single Rh atom on S-deficient freestanding monolayer 1H-MoS2, one S atom removed from the top surface, activated state for permeation through the membrane | r2SCAN+rVV10 | deformation energy of the sheet 5.83 eV
one Ni atom on defective free-standing monolayer 1H-MoS2 (a single V_S in the upper face) under 2% biaxial tension, activated state for permeation through the membrane | r2SCAN+rVV10 | deformation energy of the sheet 2.49 eV
lone Na atom on a substrate-free h-BN monolayer having a divacancy, activated state for permeation through the membrane | r2SCAN+rVV10 | deformation energy of the sheet 0.88 eV